## KBrCl₃ (P1)
hybrid DFT (HSE06) results
calculated bandgap: 3.6 eV

## usovite-type Ba₂CaCoV₂F₁₄
r²SCAN+U shifted to the HSE06 gap results
lowest photon energy with direct absorption coefficient α_dir ≥ 1 μm⁻¹: 5.23 eV
calculated absorption edge offset above E_g: 1.57 eV
lowest photon energy with direct absorption coefficient α_dir ≥ 10 μm⁻¹: 7.73 eV
α at 589 nm (direct transitions only): 0.00 per μm
ideal solar cell efficiency for a 0.5 μm thick absorber with direct absorption only: 0.0 %

## CuAuZn₃ (Cmcm)
DFT (r2SCAN) results
width of the energy range where the principal components of Re ε differ in sign: 0.00 eV
⟨ε_2^inter⟩ (800–2500 nm): 34

## Ca₄P₂Te (I4̄2d)
r²SCAN+rVV10 results
effective mass of electrons: 1.50 mₑ

## ScZrCu₃ (C2/m)
DFT (r2SCAN) results
mean Bader charge on scandium atoms: 1.52 e
mean Bader charge on zirconium atoms: 1.36 e
mean Bader charge on copper atoms: -0.96 e

## Pd₂CuAu₃In₃ (P6̄2m)
DFT (r2SCAN) results
width of the energy range where the principal components of Re ε differ in sign: 0.00 eV
⟨ε_2^inter⟩ (800–2500 nm): 56

## CsPaPt₂Sb₂ (P3̄m1)
r²SCAN+rVV10 results
bare plasma frequency ω_pl: 1.24 eV
v_F,rms: 1.65 ×10⁵ m/s
ρλ: 59.7 ×10⁻¹⁶ Ω m²
smallest principal plasma frequency: 0.75 eV
maximum plasma frequency: 1.43 eV
resistivity–mean free path product along the best axis: 47.8 ×10⁻¹⁶ Ω m²

## Ge₄SiS₆ (Cc)
r²SCAN+rVV10 shifted to the HSE06 gap results
calculated absorption edge offset above E_g: 0.20 eV
lowest photon energy with direct absorption coefficient α_dir ≥ 10 μm⁻¹: 2.67 eV
α at 589 nm (direct transitions only): 0.00 per μm
ideal solar cell efficiency for a 0.5 μm thick absorber with direct absorption only: 13.6 %

## PuNiP (P6₃/mmc)
DFT (r2SCAN) results
modulus of the Pu atomic spin moment with SO coupling: 4.55 μ_B
modulus of the Ni atomic spin moment with SO coupling: 0.21 μ_B
total spin moment (SOC included): 4.87 μB per formula unit

## Rb2UO2S2 (C2/m)
r²SCAN+rVV10 results
hole mass 2° off the c-axis: 3.2 mₑ
m_h* along b: 8.5 mₑ
effective mass of holes at 2° to the bc-plane normal: 12 mₑ

## CaTaIr (P4/nmm)
DFT (r2SCAN) results
Ca 3d projected DOS at the Fermi level (states/eV per Ca atom): 0.36
Ta 5d projected DOS at the Fermi level (states/eV per Ta atom): 0.68
Ir 5d projected DOS at the Fermi level (states/eV per Ir atom): 0.22

## Na2BiInTe4 (P2/m)
hybrid DFT (HSE06) results
calculated bandgap: 0.6 eV

## Bi2CuSbO6 (P21/c)
DFT (r2SCAN) results
mean Bader charge on bismuth atoms: 1.96 e
mean Bader charge on copper atoms: 0.73 e
mean Bader charge on antimony atoms: 2.99 e
mean Bader charge on oxygen atoms: -1.27 e

## Li₂AgTiF₈ (Cmmm)
r²SCAN shifted to the HSE06 gap results
lowest photon energy with direct absorption coefficient α_dir ≥ 1 μm⁻¹: 3.04 eV
calculated absorption edge offset above E_g: 0.03 eV
lowest photon energy with direct absorption coefficient α_dir ≥ 10 μm⁻¹: 3.04 eV
α at 589 nm (direct transitions only): 0.00 per μm
ideal solar cell efficiency for a 0.5 μm thick absorber with direct absorption only: 2.2 %

## AgAsSeS (Pm)
DFT (r2SCAN) results
interband part of Im ε(ω) at a photon energy of 0.5 eV: 6.5
interband part of Im ε(ω) at a photon energy of 0.75 eV: 9.8
interband part of Im ε(ω) at a photon energy of 1 eV: 10
interband part of Im ε(ω) at a photon energy of 1.25 eV: 12
interband part of Im ε(ω) at a photon energy of 1.5 eV: 13
interband part of Im ε(ω) at a photon energy of 2 eV: 13

## VWC (P3m1)
DFT (r2SCAN) results
mean V Bader volume: 9.4 Å3
mean W Bader volume: 15.7 Å3
mean C Bader volume: 9.7 Å3

## Cs₃HgCd₂F₉ (P3̄m1)
r²SCAN with spin–orbit coupling results
SOC-induced valence-band spin splitting: 0.00 meV
valence-band spin-splitting strength α_v: 0.00 eV Å
conduction-band spin splitting: 0.00 meV
spin-splitting coefficient α_CB: 0.00 eV Å

## NiS2O6 (R3)
r²SCAN+U+rVV10 results
mean Ni spin moment together with the spin it induces in its surroundings: 2 μ_B

## TlScSe₂ (R3̄m)
r²SCAN+rVV10 results
m_h (∥ ab): 0.52 mₑ
m*_h,∥c: 0.13 mₑ

## La₃Pd₄Cu₄ (Immm)
DFT (r2SCAN) results
real permittivity ε′ at 633 nm: -0.52
dielectric loss factor ε″ at 633 nm wavelength: 17

## CeCuCd (P-62m)
DFT (r2SCAN) results
density of states at the Fermi energy: 0.94 per eV per atom

## Ca₂Pt₄GaSi₃ (P4̄m2)
DFT (r2SCAN) results
remark: metallic, and in good metals electrons carry most of the heat
B/G: 6.43
longitudinal sound velocity v_L: 4.12 km/s
sound velocity v_T (shear mode): 1.48 km/s
mean sound speed: 1.68 km/s
Θ_D: 192 K
glass limit of κ_lat: 0.58 W/m·K

## Fr₂RbYbF₆ (Fm3̄m)
DFT (r2SCAN) results
principal component of the electric field gradient at the francium site: 0.48 ×10²¹ V/m²
asymmetry parameter of the electric field gradient at Fr: 0.00
principal component of the electric field gradient at the rubidium site: -0.44 ×10²¹ V/m²
asymmetry parameter of the electric field gradient at Rb: 0.00
magnitude of C_Q(Rb): 1.42 MHz
frequency of the uppermost Rb NQR line: 0.709 MHz

## Pd₃Se (Immm)
DFT (r2SCAN) results
interband part of Im ε(ω) at a photon energy of 3 eV: 13
interband part of Im ε(ω) at a photon energy of 5 eV: 6.5

## tetragonal antiperovskite Cr₃AsN
DFT (r2SCAN) results
magnetic moment: 0.2 μB/atom

## Ti₉ZnAl₂ (P4/mmm)
DFT (r2SCAN) results
nearest-neighbour spacing d(Ti–Ti): 2.84 Å
closest Ti–Zn contact distance: 2.84 Å
closest Ti–Al contact distance: 2.85 Å

## HoAuAl (Pnma)
DFT (r2SCAN) results
density of states at the Fermi energy: 0.49 per eV per atom

## elpasolite Cs₂KCrF₆
r²SCAN+U results
closest Cr–F contact distance: 1.92 Å
closest K–F contact distance: 2.57 Å
closest Cs–F contact distance: 3.20 Å

## ZrHg₂In (P4/mmm)
DFT (r2SCAN) results
density of states at the Fermi energy: 0.35 per eV per atom

## PbS₃O₁₀ (Pbcn)
DFT (r2SCAN) results
band gap pressure coefficient: 96.8 meV/GPa
calculated dE_g/d ln V: -2.72 eV
calculated derivative of the smallest direct gap with respect to ln V: -2.67 eV
K: 28.1 GPa

## Cs₂SrBr₃Cl (Immm)
r²SCAN+rVV10 results
effective mass of electrons: 0.40 mₑ

## MgIn(BO₃)₂ (R3̄)
DFT (r2SCAN) results
bare plasma frequency ω_pl: 1.66 eV
v_F,rms: 1.82 ×10⁵ m/s
ρλ: 35.3 ×10⁻¹⁶ Ω m²
smallest principal plasma frequency: 0.62 eV
maximum plasma frequency: 1.98 eV
resistivity–mean free path product along the best axis: 25.4 ×10⁻¹⁶ Ω m²